Computed values

We ran r2SCAN+rVV10 on the ligand transfer F* + SiCl4 → Cl* + SiFCl3, which hands Cl to a top Ga atom (originally bonded to 3 F and 2 O) on fluorinated β-Ga2O3(010), with 11.6 F per nm² (1.37 nm² cell) (remark: not checked against measurements; includes a rearrangement after desorption; the ligand ends on another atom; the surface is metastable, as it has a lower form) and found that its reaction energy of the product desorption step is 0.00 eV.
We ran LAK on r2SCAN geometries on an O atom (bonded to 2 In and 1 Zn at 1.91 to 2.19 Å) in low-density a-InGaZnO4 (ρ = 4.75 g/cm³) (defect-free, quenched sample 6) (remark: such values missed their lab check; a learned potential made the glass) and found that its ¹⁷O quadrupolar coupling constant C_Q is 3.69 MHz.
We ran rev-vdW-DF2 on r2SCAN+rVV10 geometries on the reaction Ta-O + H2O → Ta-OH + H-O of one molecule with one Ta-O bond in amorphous Ta2O5 (mean over 3 typical bonds) (remark: barely checked against measurements; a learned potential made the glass; probably about 0.2 eV too low, to judge by coupled cluster on molecules; the search is unsure in glasses with a metal; at some sites the attacked bond doesn't fully break; at some sites a higher saddle may lie on the way) and found that its transition-state energy relative to the gas-phase molecule and pristine glass is 1.16 eV.
When the MoO(CH3)Cl* fragmentation step giving MoOCl* + CH3* on an Mo(110) slab is calculated with rev-vdW-DF2 (remark: this method missed its lab check; an earlier saddle may be higher), the energy barrier for the surface reaction from the adsorbed initial state is 0.05 eV.
When a substitutional manganese impurity at the silicon site in β-trisilicon tetranitride (charge -2, spin 5/2, about Cs symmetry) is calculated with PBEsol on HSE06 geometries, the total manganese spin population is 4.24 electrons, the total nitrogen spin population is 0.56 electrons and the total silicon spin population is 0.20 electrons.
When the band of the bend of CH bonded to two C and Hf (mixed with the bend of OH bonded to two Al; the 6th highest in wavenumber of 8 such; one mode per cell) at the reacting site after the step O-H* + Hf(MeCp)2Me(OMe) → O-Hf(MeCp)2(OMe)* + CH4 on α-Al2O3(0001) (hydroxylated, bridging OH: 15.3 nm⁻²) (1.4 nm² cell) is calculated with GGA-PBEsol (remark: not checked against measurements; the product may have lower forms), the out-of-plane IR intensity per cell is 30 km/mol.
We ran r2SCAN meta-GGA on interstitial phosphorus in zinc blende aluminium arsenide [F-43m] and found that its net atomic charge of P from Bader analysis, defect charge state -1 is -1.63 e.
We ran HSE06 + Boltzmann transport with a constant relaxation time on orthorhombic TaRhGe [Pnma] (r2SCAN structure, axes b < a < c) (remark: the same calculation in r2SCAN missed its lab check on Hall coefficients for a constant mean free path; the mean Hall coefficient's sign depends on the scattering that is assumed) and found that its initial slope dρ_H/dB of the ordinary Hall resistivity for B ∥ a at 295 K (negative if electron-like) is -17.8 ×10⁻¹⁰ m³/C, its ordinary Hall coefficient for B ∥ b and ωcτ ≪ 1 at 295 K (RH < 0 for electrons) is -2.89 ×10⁻¹⁰ m³/C, its 295 K low-field ordinary Hall coefficient (B along c, electrons negative, holes positive) is -42.8 ×10⁻¹⁰ m³/C and its ordinary ⟨RH⟩ (295 K, B → 0, orientation average) is -21.2 ×10⁻¹⁰ m³/C.
When the etch step CF4(g) → CF3 (on 1 O) + F (on 1 Hf) (CF4 breaking its C-F bond) on clean m-HfO2(-111) (1.31 nm² cell) is calculated with r2SCAN+rVV10 (remark: not checked against measurements), the E_ads before reaction (negative = bound) is -0.43 eV and the reaction energy relative to the separated reactants is -2.22 eV.
We ran binary-encounter-Bethe (BEB) theory on Hartree-Fock orbitals with an ωB97M-V threshold on gaseous BaS (name: barium monosulfide) (remark: not checked against measurements; too low, as an outer core shell is left out) and found that its total electron-impact ionization cross section at 50 eV is 14.3 Å², its total electron-impact ionization cross section at 70 eV is 13.0 Å², its total electron-impact ionization cross section at 100 eV is 11.2 Å², its total electron-impact ionization cross section at 200 eV is 7.50 Å², its total electron-impact ionization cross section at 500 eV is 3.89 Å² and its total electron-impact ionization cross section at 1000 eV is 2.24 Å².
When Sn replacing Zn near the interface of an amorphous Al2O3 layer on amorphous InGaZn4O7 (2.3 Å into the amorphous InGaZn4O7 from interface 1) is calculated with HISS (remark: one site in one model; shallow levels aren't counted), the q for E_VBM ≤ EF ≤ E_CBM in a-InGaZn4O7 is 2 e.
When the reaction Sc* + TMEDA(g) → Sc(TMEDA)* (TMEDA = tetramethylethylenediamine) at a top Sc atom (originally bonded to 5 F) on ScF3(100) slab at its fivefold-coordinated site (1.62 nm² cell) is calculated with HSE06-D3(BJ)//r2SCAN+rVV10 (remark: not checked against measurements), the energy change on ligand uptake is -2.06 eV.
When HfCl4 adsorbed on a full inhibitor layer of butanal (bound by butanal + H* → C4H9O*; 3.0 per nm²) on hydroxylated monoclinic ZrO2(-111) with 4.5 bridging OH nm⁻² (1.33 nm² cell) is calculated with HSE06-D3(BJ)//r2SCAN+rVV10 (remark: not checked against measurements), the molecular adsorption energy, E(surface + molecule) − E(surface) − E(molecule) is -1.74 eV.
When the reaction Si-O + H2O → Si-OH + H-O of one molecule with one Si-O bond in SiO2 (amorphous, Si:OH = 6:1, model formula Si36O75H6) (at one 1.64 Å bond picked for a low transition state, with the attacked Si bonded to 4 O, and the leaving O to 2 Si at an angle of 120° to the bond) is calculated with r2SCAN on r2SCAN+rVV10 geometries (remark: barely checked against measurements; the glass is a bond-switching model; probably about 0.2 eV too low, to judge by coupled cluster on molecules), the transition-state energy relative to the gas-phase molecule and pristine glass is 0.49 eV and the activation energy relative to the molecule's lowest-energy state next to the bond is 0.88 eV.
When the reaction Ru(acac)3* + O* → Ru(acac)2* + CH3C(O)2CHC(CH3)O* on Ru(10-15) (acac: acetylacetonate) is calculated with harmonic transition-state theory on r2SCAN+rVV10//rev-vdW-DF2 (remark: the same calculation in rev-vdW-DF2 missed its lab check on barriers; the saddle is only one stage's, and another may be higher; the barrier may be far too high, as the path may not begin at the reactant's lowest pose; DFT didn't follow the whole path), the lg(kf/s⁻¹) at 200 °C, site-normalised, unit coverages is -10.8, the lg(kf/s⁻¹) at 300 °C, site-normalised, unit coverages is -6.8, the lg(kf/s⁻¹) at 400 °C, site-normalised, unit coverages is -4.0 and the log10 of the backward rate constant in site⁻¹ s⁻¹ at 300 °C and unit coverages is -13.7.
We ran r2SCAN (VASP) on Se on Si's site at the coherent twin boundary on (111) in Si [Fd-3m] (charge 0) and found that its relaxation volume far from the fault is 4.3 Å³.
When an interstitial O2 molecule in amorphous In-Ga-Zn oxide (In:Ga:Zn = 5:1:6) (at a site beside a void where it rests at charge 0 as a triplet O2 molecule, with O bonded to no metal, and O bonded to no metal) is calculated with HSE06 hybrid DFT (remark: a learned potential made the glass; not checked against measurements, and a related check on crystals missed; one site in one model), the Ec − ε(0/2-) is 0.20 eV, the Ec − ε(0/-) is 0.68 eV and the Ec − ε(-/2-) is -0.28 eV.
We ran ωB97M-V//ωB97X-D3(BJ) on gaseous Si(NH2)(OMe) (name: amido(methoxo)silicon) and found that its Si 3s component of the MO emptied upon vertical ionization is 38 %, its Si 3p component of the MO emptied upon vertical ionization is 30 %, its O 2p component of the MO emptied upon vertical ionization is 17 %, its N 2p component of the MO emptied upon vertical ionization is 4 %, its H 1s component of the MO emptied upon vertical ionization is 4 % and its root-mean-square (RMS) radius of the orbital from which the electron is removed in vertical ionization is 1.6 Å.
When Si* + MoO2Cl2* → SiCl* + MoO2Cl* on Si-terminated Mo5Si3(110) is calculated with r2SCAN+rVV10//rev-vdW-DF2 (remark: this method puts whole depositions too far uphill), the ΔE_rxn (species adsorbed separately) is -0.62 eV.
When the gas-phase reaction GeMe3Cl → GeMe2Cl + Me is calculated with a collision-limit estimate on r2SCAN-D4//PBE0-D3(BJ) (remark: not checked against measurements), the log10 of an upper bound on the high-pressure rate constant in s⁻¹ at 200 °C is -15.1, the log10 of an upper bound on the high-pressure rate constant in s⁻¹ at 300 °C is -9.2 and the log10 of an upper bound on the high-pressure rate constant in s⁻¹ at 400 °C is -5.0.
We ran DD-PBE0 on r2SCAN geometries on interstitial Ru in a-SiCN:H with 21 at.% H (charge +1, Fermi level at mid-gap, mean over cells' lowest sites) (remark: not checked against measurements; the glass is a bond-switching model; the guest binds to a flaw of the glass in some cells; the glass settled further in some cells) and found that its solution energy referenced to the isolated Ru atom is -4.25 eV.
We ran B2GP-PLYP-D3(BJ)//ωB97X-D3(BJ) on gaseous Nb(OMe)3 (name: trimethoxoniobium) and found that its singlet-to-triplet electronic energy change is 0.34 eV.
We ran r2SCAN meta-GGA on rock salt-type Ga0.75Sc0.25N:Lu (4.17% of cations) (stress-free, one quasi-random Ga34Sc12Lu2N48 cell) (remark: the same calculation in r2SCAN+rVV10 missed its lab check) and found that its energy relative to the wurtzite phase is 489.3 meV per formula unit.
We ran HISS on amorphous indium zinc oxide (In:Zn = 1:3 in atomic ratio) with interstitial hydrogen (mean over sites) (remark: a learned potential made the glass; not checked against measurements; leaves out levels buried in the valence band, so may be too shallow; some of its traps are shallow in r2SCAN, and may ionise in a larger cell) and found that its filled Kohn-Sham defect level relative to the conduction band minimum (charge -1, as a hydroxyl beside two trapped electrons) is -0.78 eV.